First-principles data

fcc Al / MACE-MPA-0 (machine-learned potential) / bulk modulus 82 GPa [experiment: bulk modulus = 76 GPa (polycrystal, average value)]
Pt2GeSi [Pmn21], (100) surface, 7.3 Å film / LDA / density of states within about 0.2 eV of the Fermi level 0.430 states/eV per atom
α-Ti(0001) surface [P6$_3$/mmc], 9.2 Å thick film / PET-OMAD-S (machine-learned potential) / surface energy 1.90 J/m² [experiment: Ti (P63/mmc): mean surface energy = 1.7 J/m²]
hexagonal Ni$_2$Ge(10$\bar{1}$0) surface [P6$_3$/mmc], 14.0 Å thick film / PBE / mean distance to the nearest neighbour 2.384 Å / distance between the film's outermost nuclei 12.84 Å / shortest distance between two atoms 2.257 Å
cubic SnP, Si$_{\mathrm{P}}$ center, sublattice concentration 1/16 / PBEsol / lattice constant a 5.512 Å / mean distance from the doped site to its 6 nearest neighbours 2.754 Å / change in volume per atom -0.005 %
Al5GaSe3S3, sheet / LDA (remark: doubtful) / electron affinity 3.86 eV
hexagonal MoTaS$_4$ [P$\bar{6}$m2], neutral V$_{\mathrm{Mo}}$ center, +1% biaxial strain in the (0001) plane, 24-atom supercell / PBE+D3(BJ) (remark: doubtful) / density of states within about 0.4 eV of the Fermi level 0.691 states/eV per atom
YScInN3 [I4mm] / PET-OMAD-S (machine-learned potential) (remark: without LO-TO splitting) / highest zone-center phonon frequency 583 cm⁻¹